Simulation summary

We ran LDA on the (0 0 1) facet of FeSb<sub>2</sub> (space group Pnnm) (7.8 Å thin film) (remark: doubtful: the average over energy may be far from the value at the Fermi level itself, and can even change the other way) and found that its density of states within about 0.2 eV of the Fermi energy is 0.948 states/eV per atom.
We ran MS-PBEl on As replacing N (As<sub>N</sub>) in Sr<sub>2</sub>RhPtN (space group P4/mmm) (1 out of 6) and found that its density of states within about 0.4 eV of the Fermi energy is 0.418 states/eV per atom.
We ran r2SCAN on Sn substituting for Sb in YGa2Sb (space group P4/mmm) (1 in 8) and found that its a-axis lattice constant is 4.506 Å, its c is 4.314 Å, its doped-site bond distance d<sub>avg</sub>, averaged over the 12 nearest neighbours is 3.112 Å and its per-atom volume change ΔV/V<sub>0</sub> is -0.224 %.
When CaRu<sub>2</sub>SO<sub>5</sub> (space group Cm) is calculated with SevenNet-0 (machine-learned potential) (remark: doubtful: the cell and its end members may not have kept one structure), the CaRu<sub>2</sub>O<sub>6</sub>–CaRu<sub>2</sub>S<sub>6</sub> mixing energy (P-31m endmembers as reference) is 59.26 meV/atom.
When Pt<sub>8</sub>Zn<sub>4</sub>SiGe<sub>3</sub> (space group Cm) is calculated with MACE-MPA-0 (machine-learned potential), the formation energy per atom is -0.50 eV/atom.
When Cd<sub>3</sub>Zn<sub>3</sub>Se<sub>5</sub>Te (space group Cm) is calculated with r2SCAN, the conduction-band effective mass is 0.10 m0.
When Hf<sub>2</sub>AgS<sub>4</sub> (space group Fd-3m) is calculated with HISS, the density of states within about 0.4 eV of the Fermi energy is 0.332 states/eV per atom, the Hill-averaged shear modulus G<sub>H</sub> is 22.33 GPa, the E<sub>VRH</sub> is 61.65 GPa, the C11 is 107.9 GPa, the C12 is 75.11 GPa and the C44 is 27.44 GPa.
When the (100) surface of Ba8Ca (space group I4/mmm) (12.8 Å film) is calculated with r²SCAN+SOC, the density of states within about 0.2 eV of the Fermi energy is 1.740 states/eV per atom.